Computed values

Formula	System	Method	Remark	IP (bulk VBM, average of both sides) [eV]
free-standing HfO2 slab (parent phase: monoclinic P21/c, orientation: (010), cation layers: 7)	bare surfaces	r2SCAN+rVV10	the same calculation in HSE06 missed its lab check; the k-mesh can miss a band edge	8.27
free-standing (112) slab of tetragonal (P42/nmc) ZrO2 with 8 cation layers	indexed with a = 3.6 Å, b = 3.6 Å, c = 5.2 Å, coverage of 1 H2O per 37 Å² on each surface	one-shot HSE06 on r2SCAN+rVV10 orbitals and geometries	this method missed its lab check; it may have no barrier to the lower form; sensitive to the arrangement of H; only metastable; the k-mesh can miss a band edge	8.39